We ran r2SCAN on a Ga atom (bonded to 4 O; 3.50 Å from the defect) at an O vacancy (charge 0; the missing O was bonded to 1 In and 2 Ga; nearest metals Ga at 1.7 Å, In at 1.9 Å, Ga at 2.4 Å, In at 3.3 Å and Ga at 3.4 Å) in InGaZnO4 (amorphous, quench rate = 3 K/ps) (remark: not checked against measurements; a learned potential made the glass; with the core hole its sign may differ) and found that its initial-state Ga 1s core-level binding energy shift relative to the Ga average in the defect-free film is -0.19 eV and its Ga 1s binding energy shift without final-state effects, relative to the same atom in the absence of the defect is -0.07 eV.